Simulation summary

We ran DD-PBE0 on HSE06 geometries on B-site C adjacent to a B vacancy defect in boron nitride (BN) (space group No. 216) (charge -1, spin 1/2, about Cs symmetry) and found that its spin population summed over all B atoms is -0.01 electrons, its spin population summed over all C atoms is 0.00 electrons and its spin population summed over all N atoms is 1.01 electrons.